Calculated properties

alpha-zirconium (applied [112̄0]–[0001] shear of +4.5%) was studied in hybrid DFT (HSE06), where its computed bandgap energy equals 0.00 eV. Measurements on unstrained Zr (hexagonal, P63/mmc) find a band gap of 0 eV (a metal, no gap).